Simulation summary

r²SCAN run on ordered BaMg2Ge0.5Si1.5 [P-4m2] finished: absorption of a small sphere in water (400 to 700 nm) = 10 μm²/μm³, absorption of a small sphere in water (700 to 1350 nm) = 10 μm²/μm³